KRb4AuO2Te (space group P4/mmm) | DFT-HSE06 | calculated electronic band gap 2.35 eV
FePtPd₂Ni₁₂ (space group Pmm2, no. 25), neutral nickel vacancy (site 5 of 8), 32-atom cell | DFT-r2SCAN | electronic DOS in a window of about ±0.4 eV centered on the Fermi energy 1.118 states/eV per atom | spin polarization P close to the Fermi level -73.30 % | maximum atom-resolved spin moment 3.243 μB
Sr₄PbSe₅ (space group I4/m, no. 87) | PBEsol+D3 | electron effective mass 0.25 mₑ
TiAl3-type VPt₃, iridium substitutional on vanadium, 1 in 8 | vdW-DF-C09 | electronic DOS in a window of about ±0.4 eV centered on the Fermi energy 0.925 states/eV per atom | spin polarization P close to the Fermi level 16.69 % | total spin magnetic moment of the cell 3.454 μB | maximum atom-resolved spin moment 0.902 μB
LaPTe (space group Pnma) | SevenNet-l3i5 (machine-learned potential) | VRH shear modulus G 22.01 GPa | E_Hill 58.10 GPa | Poisson's ratio (Voigt–Reuss–Hill average) 0.320 | polycrystalline longitudinal elastic wave velocity vl 3.755 km s⁻¹ | transverse acoustic velocity vT in polycrystalline form 1.933 km s⁻¹ | θD from elastic constants 212.3 K
TiNb₄C₄ (space group I4/m, no. 87), boron substitutional on carbon, 1 in 16 | DFT-PBEsol | substitution energy 0.29 eV
Ca₄Mg₃H₁₄ (space group P31m, no. 157), neutral magnesium vacancy, 63-atom cell | DFT-HSE06 | calculated widest gap in the density of states around EF 3.669 eV | calculated occupied-unoccupied gap 3.669 eV
AuAg₂Sn (space group I4̄m2, no. 119), (100) surface plane, 4.3 Å film | MS-PBEl (remark: doubtful: it includes the strain energy of another functional's geometry) | surface energy γ 0.69 J m-2